Computed values

the intermediate in the aqueous cleavage of the Al-O bond of AlCl2(H2O)-OAl(OH)2(H2O) (a cluster model of Al2O3) by F⁻ (3 further explicit waters, etchant at 1 mol/L, a path on which the metal first binds the new group; at this point: with the bond whole and a new group other than water on the metal) was studied in ωB97M-V/SMD//B3LYP-D4, where its Al-O Wiberg bond order (bond to the leaving group) equals 0.35, its intrinsic atomic orbital charge on the central Al equals 1.24 e, its intrinsic atomic orbital charge on the leaving O equals -0.89 e and its Al-F Wiberg bond order (new bond) equals 0.44.

The ligand transfer F* + HI → I* + HF, which hands I to a top Hf atom (originally bonded to 6 F) on amorphous form of HfF$_4$ (cell area 1.39 nm²) was studied in rev-vdW-DF2//r2SCAN+rVV10 (remark: not checked against measurements; one site of one small amorphous model), where its adsorption energy before reaction (negative if bound) equals -0.35 eV, its reaction energy (from the separated reactants to the separated products) equals 0.37 eV, its reaction energy (from the separated reactants to the adsorbed products, before desorption) equals 0.06 eV and its desorption energy of the gaseous product equals 0.30 eV.